First-principles data

RPBE on r²SCAN geometries gives lanthanum interstitial in amorphous W₃₆Si₁₄N₅₀ (relaxed from the largest voids, mean over sites) (remark: the same calculation in r2SCAN missed its lab check; a learned potential made the glass; the glass settled further at some sites; single hops understate the barrier to diffusion) a minimum migration energy for one hop of 2.47 eV and an E_sol at the saddle point of the easiest hop, referenced to bulk La of 0.30 eV.

PBEsol + Landauer transport predicts that the fcc Ir Σ9 (221)[11̄0] symmetrical tilt grain boundary containing Co (substituting for Ir, 4.51 solute atoms per nm²) (remark: the same calculation in r2SCAN missed its lab check on pure metals' clean boundaries; the functionals differ widely on the added resistance; what a magnetic solute adds depends strongly on the functional; may not be converged) has an excess specific resistance relative to the clean boundary of 0.131 fΩ m², a specific resistance (resistance × area) of 0.741 fΩ m², a R̄ of 59.4 % and a Landauer–Büttiker conductance per unit area of 0.8019 ×10¹⁵ S/m².

ωB97X-D3(BJ) gives the transition state of the gas-phase reaction Hf(CH3)2Cp2 + Si(OH)3(Si(OH)3) → Hf(Si(OH)3)(CH3)2Cp + Si(OH)3(cyclo[CHCHCHCHCH]) (singlet path; second reactant: a molecular model of an oxygen vacancy, which is an Si-Si bond; surface modeled: silica) (remark: another of the model's groups binds in the highest saddle, which may lie too low) a modulus of the imaginary frequency ω‡ of 96 cm⁻¹, a d(Hf–O) of the shorter extra bond linking the two reactants of 2.28 Å, a Mayer BO (Hf-O, shorter additional reactant–reactant bond) of 0.41, a length of the longer additional bond between the reactants (Hf-O) of 2.32 Å, a Hf–O Mayer bond order (longer extra bond linking the reactants) of 0.37 and a length of the extra carbon-hydrogen bond connecting the two reaction partners of 1.96 Å.

DD-PBE0 on r²SCAN geometries gives palladium interstitial in amorphous HfO₂ (charge -1, Fermi level at mid-gap, mean over cells' lowest sites) (remark: not checked against measurements; a learned potential made the glass; an electronic state is unsure; the glass settled further in some cells) a solution energy referenced to the isolated Pd atom of 0.28 eV.

PBEsol gives the band of the Ge-H stretch of GeH bonded to Ge and two Si (one mode per cell) at the reacting site after the step SiH2* → SiH* + H* (bridging neighbouring atoms of two dimers in one row (Ge and Ge)) on otherwise bare Si(001)(2×1) capped by a single Ge layer (2.4 nm² cell) (remark: the product may have lower forms) a harmonic vibrational wavenumber ν̃ of 1994 cm⁻¹.

r²SCAN ΔSCF predicts that an In atom (with a share of the trapped electrons; neighbours O at 2.12, 2.13, 2.23 and 2.34 Å; nearest metal In at 2.90 Å; 1.53 Å from the defect) at an O vacancy (charge 0; the missing O was bonded to 3 In; nearest metals In at 1.5 Å, In at 1.9 Å, In at 2.7 Å, In at 2.8 Å and Zn at 2.9 Å) in amorphous In-Zn oxide (In:Zn = 5:1) (remark: not checked against measurements; a learned potential made the glass) has an In 3d XPS binding energy shift vs. the mean over In atoms in the defect-free film of 0.18 eV.

ωB97X-D3(BJ) gives gaseous Ti(GeH3)(NMe2)3⁻ (doublet, anion of: tris(dimethylamido)(germyl)titanium) a ZPE of 7.199 eV.

r²SCAN+rVV10 predicts that the reaction H2S(g) → SH* + H* (dissociative adsorption; SH goes to the In atom and H to the As atom) at two bonded surface atoms (bare In and bare As) on bare InAs(110) (1.57 nm² cell) has a Bader charge of reacting As (TS) of -0.67 e, a Bader charge of reacting In (TS) of 0.89 e, a Bader charge of reacting S (TS) of -0.34 e and a Bader charge of reacting H (TS) of 0.07 e.

HISS gives V_O in amorphous In-Nb-O (In:Nb = 5:1 at. ratio) (Fermi level at the conduction band minimum, against ½O2) (remark: a learned potential made the glass; not checked against measurements; single trapped electrons weren't searched, and may be lower in hybrids) a σ(E_f) over sites, q = +2 of 0.45 eV.

HSE06 gives Cd on C's site in 4H-SiC (P63mc) (4H polytype, hexagonal (h) C site, neutral, 2 unpaired electrons) (remark: its small supercell probably lowers the symmetry; from a small supercell, whose images affect the defect strongly) a Cd self-force constant along the softest principal axis of 16.8 eV/Å², an on-site force constant of Cd along the intermediate principal axis of 16.8 eV/Å² and an on-site force constant of Cd along the stiffest direction of 23.0 eV/Å².

r²SCAN+rVV10 gives the band of the bend of OH bonded to two Zr (the 2nd highest in wavenumber of 3 such; 4 modes per cell) at the reacting site before the step O-H* + HfCl4 → O-HfCl3* + HCl on hydroxylated monoclinic ZrO2(001), with 7.5 bridging OH per nm² (1.1 nm² cell) (remark: such values missed their lab check in r2SCAN+rVV10) an intensity-weighted band centre (harmonic) of 692 cm⁻¹ and a vibrational wavenumber in the harmonic approximation with hydrogen exchanged for deuterium of 523 cm⁻¹.

r²SCAN ΔSCF on r²SCAN+rVV10 geometries gives a surface Al atom (bonded to H and 9 Al; 0.2 Å above the adsorbate-free surface's top heavy atom) beside the adsorbed product of the step NH2* → NH* + H* (earlier: NH2 is adsorbed alone) on bare Al(111) (coverage 0.91 per nm²) (remark: its lab check passed, but had no case like this; the product may have lower forms) an Al 2p3/2 BE (vs. E_F, one-point calibration to experiment) of 72.43 eV, an Al 2p3/2 binding energy shift relative to the substrate peak of -0.22 eV, an Al 2p3/2 BE shift from the substrate line (initial-state part only) of -0.33 eV and a final-state relaxation term in BE(Al 2p3/2) − BE(substrate Al 2p3/2) of 0.11 eV.

r²SCAN + T-matrix and Boltzmann transport predicts that a Pt atom occupying a Ga lattice site in rhombohedral Ga1 In1 O4 Zn1 (R3m, rhombohedral) (ordered model, neutral, 1 unpaired electron, 1e20 defects/cm³, 300 K, relaxation-time approximation) (remark: this method missed its lab check; leaves out scattering by the defect's spin or reorientation; the real, disordered material conducts heat much less well) has a cut-off frequency below which phonon modes account for 50% of the lattice heat conduction of 1.3 THz and a MFP below which phonons contribute 50% of the lattice thermal conductivity of 180 nm.

transition-state theory on HSE06-D3(BJ)//r²SCAN+rVV10 gives the reaction O-AlEt2* + N2H4 → O-AlEt(NHNH2)* + C2H6 (co-reactant's ligand exchange; following O-H* + AlEt3 → O-AlEt2* + C2H6; the grafted Al is bonded to one O and one OH of the surface) on α-cristobalite SiO₂(101) slab with 4.9 single Si–OH groups per square nanometer of surface (1.63 nm² cell) (remark: r2SCAN+rVV10 missed its lab check on barriers) a log10(k_f/s⁻¹) at 100 °C starting from the adsorbed pre-reaction complex of 1.8, a log10(k_f/s⁻¹) at 200 °C starting from the adsorbed pre-reaction complex of 4.0, a log10(k_f/s⁻¹) at 300 °C starting from the adsorbed pre-reaction complex of 5.5 and a log10(k_f/s⁻¹) at 400 °C starting from the adsorbed pre-reaction complex of 6.5.

HSE06 predicts that an Ag atom occupying a Zn lattice site complexed with a Na atom occupying a Zn lattice site in O1 Zn1 (charge -1, spin 1/2, about Cs symmetry, nucleus: O with 3 Zn at 1.94 to 1.95 Å and 1 Ag at 2.26 Å, 2.26 Å from the atom with the most spin, mean of 2 alike) (remark: sensitive to the k-mesh; the sign means little, as η is near 1) has a nuclear quadrupole coupling constant of ¹⁷O of -0.98 MHz and an EFG asymmetry parameter η of 0.93.

RPBE on r²SCAN geometries gives Fe diffusion via vacancies in hexagonal C1 W1 (P6̄m2, hexagonal) (on W's site, paired with a vacancy of W) (remark: the same calculation in r2SCAN missed its lab check) an activation energy of diffusion at a fixed vacancy concentration of 3.37 eV.

binary-encounter-Bethe (BEB) theory on G0W0 levels//ωB97X-D3(BJ) predicts that gaseous MoO2MeCl (name: chloro(methyl)dioxomolybdenum) (remark: not checked against measurements) has an electron collisional ionisation rate coefficient in a Maxwellian plasma with kT_e = 2 eV of 1.6e-16 m³/s, an electron collisional ionisation rate coefficient in a Maxwellian plasma with kT_e = 3 eV of 1.8e-15 m³/s, an electron collisional ionisation rate coefficient in a Maxwellian plasma with kT_e = 5 eV of 1.4e-14 m³/s and an electron collisional ionisation rate coefficient in a Maxwellian plasma with kT_e = 10 eV of 8.4e-14 m³/s.

HSE06 gives Cd on Hf's site in HfZrO4 (P21) (an ordered alloy) (remark: this charge state isn't settled) a d_NN(Cd–O) at q = +2 of 2.15 Å and a displacement of Cd from the lattice site in charge state +2 of 0.10 Å.

r2SCAN gives V(C)-mediated S(C) diffusion in cubic C (Fd3̄m, cubic) (path: the lowest for long-range travel, charge 0) a migration energy ΔE_m of 7.89 eV.

LAK on r²SCAN geometries gives an O atom (neighbours Zn at 1.95 Å (which has 4 O), In at 2.13 Å (5 O), In at 2.16 Å (5 O), In at 2.17 Å (6 O); 2.59 Å from the defect) at an O vacancy (charge 0; the missing O was bonded to 4 In; nearest metals In at 2.0 Å, In at 2.1 Å, In at 2.2 Å, In at 2.6 Å and Ga at 3.5 Å) in a-InGaZnO (In:Ga:Zn = 3:1:2) (remark: such values missed their lab check; a learned potential made the glass; includes a lasting rearrangement of the glass) a C_Q(¹⁷O) of 2.04 MHz and an EFG asymmetry parameter η of 0.80.

ωB97M-V/C-PCM//B3LYP-D4 gives acid hydrolysis of the Si–N bond in the silicon nitride cluster model SiF₃-NHSi(NH₂)₃ by H₃O⁺ in aqueous solution (3 further explicit waters, etchant at 1 mol/L, associative path) (remark: this method missed its lab check) a reactant-complex free energy at 25 °C, referenced to the free reactants of -11.1 kJ/mol, a G_rel of the 1st TS (forming Si–O bond, 25 °C, zero at separated reactants) of -0.7 kJ/mol, a relative free energy ΔG of the adduct IM1 at 25 °C (separated reactants taken as zero) of -23.7 kJ/mol, a Gibbs free energy of the second intermediate (adduct) relative to the separated reactants at 25 °C of -44.7 kJ/mol, a free energy of the H-transfer transition state TS3 relative to the isolated reactants at 25 °C of -5.9 kJ/mol and a relative Gibbs energy of intermediate 3 (adduct, 25 °C, separated reactants = 0) of -34.9 kJ/mol.

HSE06 predicts that a Ti atom occupying a Ga lattice site in As1 Ga1 (charge 0, spin 1/2, about D2d symmetry, nucleus: Ga with 4 As at 2.45 to 2.46 Å, 4.01 Å from the atom with the most spin, mean of 4 alike) has an integrated spin magnetization in the atom's Voronoi volume of -0.002 electrons, a p-orbital spin population in the atom's PAW sphere of -0.001 electrons and an atomic d spin population ρ_d (PAW sphere) of -0.001 electrons.

r2SCAN gives a Si vacancy with added 2 H near the interface of HfO2/SiO2 on Si(001) (3.0 Å into the Si from interface 1, the upper (001) face of Si against SiO2) (remark: one site in one model; a nearby site is lower; a lower state of another sort isn't counted; not checked against measurements) a passivation reaction energy referenced to molecular H₂ (E_F at Si mid-gap, negative = exothermic) of -1.83 eV.

r²SCAN+rVV10 predicts that an N atom (bonded to 2 C and Hf, and to Pd of the surface; one of 3 alike) of intact adsorbed HfCp(NMe2)3 on bare Pd(111) (coverage 0.95 per nm²) has a bonded N–C distance of 1.47 Å, a bonded N–Hf distance of 2.17 Å, a N–Pd bond length to the surface of 2.16 Å and a height z (z = 0 at the top heavy atom of the adsorbate-free surface) of 2.4 Å.